{"compound": "RhSi", "space_group": "P213", "system": "free-standing 0.86 nm diameter [110] nanowire, 30 atoms per repeat, as Rh15Si15", "method": "r²SCAN", "remark": "magnetic here, unlike the bulk, perhaps spuriously", "mean relative bond-length change Δd/d0 on relaxing the ideal bulk-truncated structure [%]": -1.9, "maximum internuclear distance across the wire [Å]": 7.7}
{"compound": "the aqueous cleavage of the Si-N bond of Si(NHSiH3)2F-NHSiH3 (a cluster model of silicon nitride) by HF2⁻", "system": "3 further explicit waters, etchant at 1 mol/L, associative path", "method": "DLPNO-CCSD(T)/CBS//B3LYP-D4 plus ωB97M-V/SMD solvation", "remark": "this method missed its lab check; the change with temperature is unreliable; ωB97M-V's Si-N barriers are far below those from measured etch rates", "log10 of the reaction rate per bond in 1/s from the Eyring equation at 80 °C with 1 M etchant": 4.9}
{"compound": "AlCl₃ on a single free h-BN sheet", "system": "molecularly adsorbed at 0.74 per nm²", "method": "r²SCAN+rVV10", "remark": "not checked against measurements; counts from the monomer, though the vapour can be largely dimers", "E_ads (negative for stable adsorption) [eV]": -0.82}
{"compound": "the gas-phase dissociative electron attachment e⁻ + W(CO)2(NH3) → W(CO)(NH3)⁻ + CO", "method": "PBE0-D3(BJ)//ωB97X-D3(BJ)", "remark": "not checked against measurements", "thermodynamic energy threshold E_thr at 0 K [eV]": 1.79}
{"compound": "Ru cluster of 2 atoms on the hydroxylated α-Al₂O₃(0001) surface, with 15.3 bridging OH per nm²", "system": "before reaction with the surface", "method": "PBEsol", "remark": "the same calculation in r2SCAN+rVV10 missed its lab check", "energy of the heaped or upright form less the flat-lying form [eV]": -0.33}
{"compound": "amorphous In-Ga-O with In:Ga = 3:1", "system": "O atom (bonded to 3 In; 3.92 Å from the defect) at an O vacancy (charge +2; the missing O was bonded to 1 In and 2 Ga; nearest metals Ga at 2.1 Å, In at 2.3 Å, Ga at 2.8 Å, In at 3.4 Å and Ga at 3.4 Å)", "method": "LAK on r²SCAN geometries", "remark": "such values missed their lab check; a learned potential made the glass; includes a lasting rearrangement of the glass", "¹⁷O QCC (C_Q) [MHz]": 5.30}
{"compound": "rock salt Al0.67Sc0.33N with Si on 12.5% of the cation sites and compensating vacancies on 4.17% of the cation sites", "system": "stress-free, one quasi-random Al24Sc16Si6N48 cell", "method": "r²SCAN+rVV10", "N effective coordination number": 5.3, "mean bond length at N sites [Å]": 2.060}
{"compound": "free pair of neutral bromine and gold atoms", "system": "lowest electronic state found, relative to the separated-atom limit", "method": "scalar-relativistic MP2", "remark": "not checked against measurements", "E_int at R = 2.2 Å [eV]": -2.620}
{"compound": "GaN (wurtzite), Gd content 8.33% of cation sites", "system": "(0001) thin film under -1% biaxial strain, one quasirandom Ga₄₄Gd₄N₄₈ supercell, monodomain state", "method": "PBEsol", "remark": "not checked against measurements", "stiffness coefficient C11 [GPa]": 314, "stiffness coefficient C12 [GPa]": 139, "stiffness coefficient C13 [GPa]": 109, "stiffness coefficient C33 [GPa]": 332, "stiffness coefficient C44 [GPa]": 77}
{"compound": "clean (110) surface of tungsten", "system": "reaction PhPO3H2 → C6H6O3P* + H* (by C-H scission; PhPO3H2 = phenylphosphonic acid), simulation cell cross-section 1.13 nm²", "method": "r²SCAN+rVV10", "dTS(C–H) of the bond cleaved in the reaction [Å]": 1.67, "lower bound on the imaginary frequency of the transition state [cm⁻¹]": 1136}
{"compound": "(2×1)-reconstructed Si(100) surface with each dimer capped by one NH₂ and one H and all NH₂ on the same side of the row", "system": "band of the N-H stretch of weakly hydrogen-bonded NH bonded to Mo and Si (one mode per cell) at the reacting site after the step N-H* + MoO2Cl2 → N-MoO2Cl* + HCl, supercell cross-section 1.2 nm²", "method": "rev-vdW-DF2", "remark": "not checked against measurements; the product may have lower forms", "infrared intensity I⊥ (per cell, field perpendicular to the surface plane) [km/mol]": 8.7}
{"compound": "HCO adsorbed on Sc/Si-terminated ScSi(010) (axes c < a < b)", "method": "rev-vdW-DF2", "remark": "the program warned about an electronic state", "shortest C-Si distance (adsorbate C, surface Si) [Å]": 1.86, "shortest C-Sc distance (adsorbate C, surface Sc) [Å]": 2.51, "shortest O-Sc distance (adsorbate O, surface Sc) [Å]": 2.14, "C-H bond length of the adsorbed species [Å]": 1.11, "C-O bond length of the adsorbed species [Å]": 1.42}
{"compound": "freestanding ZrO₂ membrane with (111) faces and 4 cation layers, derived from the polar oIII polymorph (Pca2_1)", "system": "polar axis along c, 4 H₂O adsorbed on each surface and 1 H⁺ transferred from the positive to the negative surface per 46 Å² cell", "method": "LDA on r²SCAN+rVV10 geometries", "remark": "not checked against measurements; some molecules are loosely bound and turn easily; sensitive to the arrangement of H", "difference in vacuum energy level, positively poled face minus negatively poled face [eV]": 0.79}
{"compound": "Y,Nb-codoped polar orthorhombic HfO₂ (Pca2₁) with 12.5% Y and 12.5% Nb on the cation sites", "system": "unstressed, disorder represented by a single Hf₂₄Y₄Nb₄O₆₄ quasirandom cell", "method": "PBEsol", "direction-averaged clamped-strain static permittivity": 25.0, "static dielectric constant along the long a axis at fixed strain": 22.1, "ε22(0), electronic plus ionic, at fixed strain": 27.8, "static k value along the polar c axis at fixed strain": 25.3}
{"compound": "NbSi2", "space_group": "P6422", "system": "(10-12) surface, outer planes as cut: NbSi/Si/Si/Si at depths of 0.0/0.4/0.8/0.9 Å", "observed": "NbSi2 (P6222): work function = 4.34 eV", "method": "optB88-vdW//rev-vdW-DF2", "remark": "not checked against measurements; the surface reconstructs far from this termination", "work function [eV]": 4.21}
{"compound": "alpha-quartz SiO₂", "system": "copper at an interstitial site (Cuᵢ), charge +2, spin 1/2, about C1 symmetry, nucleus: O with 2 Si at 1.65 to 1.67 Å and 1 Cu at 2.26 Å, 2.26 Å from the atom with the most spin", "method": "HSE06", "principal component of A(¹⁷O) with the smallest absolute value [MHz]": -12.7, "¹⁷O principal hyperfine coupling constant (middle by magnitude) [MHz]": -12.7, "¹⁷O HFC principal value Aii (greatest in magnitude) [MHz]": -32.4, "core-polarisation term of the isotropic ¹⁷O HFCC [MHz]": 4.71}
{"compound": "bimolecular gas-phase addition [Ta((CH₃)₃CN)(N(CH₃)₂)3] + N₂H₄ → [Ta((CH₃)₃CNH)(N(CH₃)₂)3(NH₂NH)]", "method": "transition-state theory with Eckart tunneling on PW6B95-D3(BJ)//ωB97X-D3(BJ)", "remark": "not checked against measurements; may be far slower at low pressure", "log10 k_HPL at 100 °C (k in cm³/molecule/s)": -22.5, "log10 k_HPL at 200 °C (k in cm³/molecule/s)": -21.0, "log10 k_HPL at 300 °C (k in cm³/molecule/s)": -19.9, "log10 k_HPL at 400 °C (k in cm³/molecule/s)": -19.1}
{"compound": "an intermediate of the gas-phase ligand exchange HfCl4 + SiH2Cl2 → HfHCl3 + SiHCl3", "system": "singlet, with both the old and the new bonds", "method": "PW6B95-D3(BJ)//ωB97X-D3(BJ)", "remark": "not checked against measurements", "ΔH(298 K) relative to separated reactants [kJ/mol]": 79.8}
{"compound": "surface-bound SiBr₂I on silicon-terminated Mo₅Si₃(110)", "method": "optB88-vdW//rev-vdW-DF2", "remark": "the same calculation in rev-vdW-DF2 missed its lab check", "reaction energy of formation from gaseous HBr, SiH₄, HI and H₂ [eV]": -3.82}
{"compound": "freestanding HfO₂ membrane with (110) faces and 8 cation layers, derived from the polar oIII polymorph (Pca2_1)", "system": "clean slab at +3% equibiaxial strain, polar axis along [001]", "method": "r²SCAN+rVV10", "remark": "not checked against measurements", "cation Bader charge averaged over cation layer 1 on both sides (layer 1 = outermost) [e]": 2.58, "cation Bader charge averaged over cation layer 2 on both sides (layer 1 = outermost) [e]": 2.66, "cation Bader charge averaged over cation layer 3 on both sides (layer 1 = outermost) [e]": 2.66, "cation Bader charge averaged over cation layer 4 on both sides (layer 1 = outermost) [e]": 2.67}
{"compound": "volume diffusion of oxygen in rhodium", "method": "r²SCAN", "remark": "this method missed its lab check", "energy of substitutional O relative to the lowest-energy O configuration there [eV]": 0.28, "energy difference between interstitial O and the most stable state of O there [eV]": 0.00}
{"compound": "amorphous InGaZnO₄ generated with a cooling rate of 270 K/ps", "system": "O atom (neighbours Zn at 1.99 Å (which has 4 O), In at 2.13 Å (5 O), In at 2.29 Å (5 O), In at 2.37 Å (6 O)), sample 3, generated by quenching, no defect introduced, smeared by 1 eV, energy axis anchored to the peak position measured for ZnO", "method": "r²SCAN with half a core hole", "remark": "not checked against measurements; a learned potential made the glass", "O K-edge σ_abs at peak 1 of 4 [Mb]": 0.91, "O K-edge XAS intensity at the top of peak 2 of 4 (as a cross section) [Mb]": 1.01, "O K-edge XANES peak cross-section (peak 3 of 4) [Mb]": 1.24, "oxygen K-edge X-ray absorption cross section at peak 4 of 4 [Mb]": 0.38}
{"compound": "P-doped wurtzite Al₀.₆₇Sc₀.₃₃N (4.17% anion substitution)", "system": "stress-free, Al₃₂Sc₁₆P₂N₄₆ SQS supercell, one configuration, monodomain", "method": "r²SCAN+rVV10", "remark": "not checked against measurements", "piezoelectric modulus e33 [C/m2]": 2.13, "piezoelectric modulus e31 [C/m2]": -0.63, "piezoelectric modulus e15 [C/m2]": -0.24, "clamped-film piezoelectric coefficient e31,f [C/m2]": -1.74}
{"compound": "cubic SrTiO₃", "system": "molybdenum at an interstitial site (Moᵢ), μi = μi(pure element) for every species", "method": "r²SCAN with HSE06 band edges", "remark": "a lower state may be missing; an unsure finite-size correction; not checked against measurements", "defect formation energy at mid-gap [eV]": 1.55, "stable charge state q at midgap EF [e]": 6}
{"compound": "gas-phase reaction Al(CH3CH(CH2)CH3)2(acac) → Al(CH3CH(CH2)CH3)(acac)(CH3) + CH3CHCH2", "system": "acac: acetylacetonate", "method": "ωB97M-V//PBE0-D3(BJ)", "remark": "this method missed its lab check on main-group barriers", "activation enthalpy of an individual reaction step at 298 K [kJ/mol]": 243.1}
{"compound": "otherwise H-covered Si(001) with a (2×1) reconstruction", "system": "reaction GeH3* + H* → GeH2* + H2(g) (elimination from an adsorbed fragment; the group's H leaves with the other site's H) at the two atoms of one dimer (Ge-GeH3 and Ge-H), periodic surface cell, 2.36 nm²", "method": "rev-vdW-DF2//r²SCAN+rVV10", "remark": "not checked against measurements", "best-site reaction energy, products separated [eV]": 0.98}
{"compound": "gas-phase silylation Ti(N(CH3)2)2Cl2 + SiH4 → Ti(N(CH3)2)(SiH3)Cl2 + HN(CH3)2", "method": "ωB97X-D3(BJ)", "entropy of the singlet transition state relative to the separated reactants at 298 K and 1 bar [J/(mol K)]": -151.2, "zero-point energy of the singlet transition state relative to the separated reactants [kJ/mol]": 1.7}
{"compound": "the reaction CH3CH2CH2CH* → CH3CH2CH2C* + H* on Si-terminated Mo3Si(110)", "method": "optB88-vdW//rev-vdW-DF2", "remark": "the same calculation in rev-vdW-DF2 missed its lab check", "activation barrier relative to the adsorbed reactant [eV]": 0.42}
{"compound": "TiN(111) with a full monolayer of O at the next-layer N lattice sites and 1/3 ML H bonded to O", "system": "reaction O-H* + HfI4 → O-HfI3* + HI, simulation cell cross-section 0.93 nm²", "method": "rev-vdW-DF2//r²SCAN+rVV10", "remark": "not checked against measurements", "reaction energy from the separated reactants to the adsorbed products [eV]": -0.94, "overall energy change of reaction from isolated reactants to isolated products [eV]": -0.59, "E_des of the gaseous product [eV]": 0.35}
{"compound": "reaction GaH(OH)(g) + e⁻ → Ga(OH)⁺(g) + H⁻(g) + e⁻", "method": "B2GP-PLYP-D3(BJ)//ωB97X-D3(BJ)", "remark": "not checked against measurements", "thermodynamic energy threshold E_thr at 0 K [eV]": 10.05}
{"compound": "Ce-substituted Pca2₁ Hf₀.₅Zr₀.₅O₂, 6.25% of cation sites", "system": "(111) epitaxial film, biaxial strain of +3%, alloy modelled by one Hf₁₅Zr₁₅Ce₂O₆₄ SQS, spatially uniform switching via a tetragonal structure", "method": "r²SCAN+rVV10", "remark": "the tetragonal structure is no minimum here, so the path may pass by others", "average volume per cation in the transition-state structure [Å3]": 34.96, "computed bandgap (at the transition state) [eV]": 2.31}
{"compound": "amorphous Si3N4 with 4.3 NH2 and 4.3 NH per nm²", "system": "reaction Ru(dmbd)(CO)3 → Ru(dmbd)(CO)2* + CO (Ru(dmbd)(CO)3 = tricarbonyl(2,3-dimethylbutadiene)ruthenium), 1.16 nm² cell", "method": "optB88-vdW//r²SCAN+rVV10", "remark": "r2SCAN+rVV10 missed its lab check on barriers; its edge-sharing tetrahedra may be unusually reactive; one patch of a glass that a learned potential made; the slab has a lower form", "reaction barrier from the adsorbed state [eV]": 1.68, "transition-state energy relative to the separated reactants [eV]": 0.76}